Computed values

At the HSE06 level, the Zn_Cu defect in cuprite Cu2O (remark: this method missed its lab check on levels) shows a zero phonon line (hole capture at charge 0) of 1.37 eV, a relaxation energy (hole capture at charge 0) of 0.31 eV, a mean phonon energy (hole capture at charge 0) of 42 meV, a classical barrier to nonradiative capture (hole capture at charge 0) of 0.90 eV, an emission peak if radiative (hole capture at charge 0) of 1.06 eV and an emission width at 300 K (hole capture at charge 0) of 0.33 eV.
At the r²SCAN+rVV10 with HSE06 band edges level, Ru on W's site in 2H-WSe2 (P63/mmc) shows a zero phonon line (electron capture at charge +1) of 0.90 eV, a relaxation energy (electron capture at charge +1) of 0.15 eV, a mean phonon energy (electron capture at charge +1) of 18 meV, a lower bound on the Huang Rhys factor (electron capture at charge +1) of 8.2, a classical barrier to nonradiative capture (electron capture at charge +1) of 0.99 eV and an emission width at 300 K (electron capture at charge +1) of 0.21 eV.
According to DD-RSH-CAM, the Cd_Al defect in monoclinic GaAl7N8 (Cm, no. 8) (chemically ordered alloy, 2a site, 4 N neighbors, mean bond length 1.90 Å) (remark: a lower state may be missing; this method missed its lab check on levels) has a zero phonon line (electron capture at charge 0) of 4.48 eV, a relaxation energy (electron capture at charge 0) of 0.70 eV, a mean phonon energy (electron capture at charge 0) of 75 meV, a lower bound on the Huang Rhys factor (electron capture at charge 0) of 9.3, a classical barrier to nonradiative capture (electron capture at charge 0) of 5.13 eV and an emission peak if radiative (electron capture at charge 0) of 3.79 eV.
According to DD-RSH-CAM, the H_O defect in monoclinic ZrO2 (P21/c, no. 14) (Wyckoff position 4e, coordinated by 3 Zr and 1 O at an average distance of 2.21 Å) (remark: this method missed its lab check on levels) has a zero phonon line (hole capture at charge 0) of 5.60 eV, a relaxation energy (hole capture at charge 0) of 0.96 eV, a mean phonon energy (hole capture at charge 0) of 71 meV, a lower bound on the Huang Rhys factor (hole capture at charge 0) of 13.5, a classical barrier to nonradiative capture (hole capture at charge 0) of 5.63 eV and an emission peak if radiative (hole capture at charge 0) of 4.64 eV.
At the HSE06 level, the Mo_Al defect in monoclinic Al7BN8 (Cm, no. 8) (alloy with ordered site occupancy, 4b crystallographic site with 4 adjacent nitrogen atoms, 1.90 Å away on average) shows a zero phonon line (electron capture at charge +2) of 2.93 eV, a relaxation energy (electron capture at charge +2) of 0.79 eV, a mean phonon energy (electron capture at charge +2) of 93 meV, a classical barrier to nonradiative capture (electron capture at charge +2) of 1.44 eV, an emission peak if radiative (electron capture at charge +2) of 2.13 eV and an emission width at 300 K (electron capture at charge +2) of 0.66 eV.
At the HSE06 level, the Pt_C defect in diamond (C) shows a zero phonon line (electron capture at charge +1) of 2.86 eV, a relaxation energy (electron capture at charge +1) of 0.30 eV, a mean phonon energy (electron capture at charge +1) of 86 meV, a classical barrier to nonradiative capture (electron capture at charge +1) of 5.43 eV, an emission peak if radiative (electron capture at charge +1) of 2.56 eV and an emission width at 300 K (electron capture at charge +1) of 0.39 eV.
According to DD-RSH-CAM, the W_Ti defect in cubic SrTiO3 (Pm-3m, no. 221) (remark: a charge may not be stable) has a zero phonon line (hole capture at charge +1) of 3.86 eV, a relaxation energy (hole capture at charge +1) of 1.12 eV, a mean phonon energy (hole capture at charge +1) of 92 meV, a lower bound on the Huang Rhys factor (hole capture at charge +1) of 12.2, a classical barrier to nonradiative capture (hole capture at charge +1) of 1.67 eV and an emission peak if radiative (hole capture at charge +1) of 2.74 eV.
At the r²SCAN with HSE06 band edges level, Cl on P's site in zinc-blende GaP (F-43m) (remark: a charge may not be stable) shows a zero phonon line (hole capture at charge +1) of 1.48 eV, a relaxation energy (hole capture at charge +1) of 0.15 eV, a mean phonon energy (hole capture at charge +1) of 30 meV, a lower bound on the Huang Rhys factor (hole capture at charge +1) of 5.0, a classical barrier to nonradiative capture (hole capture at charge +1) of 2.89 eV and an emission width at 300 K (hole capture at charge +1) of 0.22 eV.